Simulation summary

tetragonal CuAlS2(110)/tetragonal Ag2ZnSnS4(001) heterojunction by r2SCAN+rVV10 with HSE06 band edges -> valence band offset Ev(CuAlS2) − Ev(Ag2ZnSnS4) -0.66 eV, conduction band offset Ec(CuAlS2) − Ec(Ag2ZnSnS4) 1.15 eV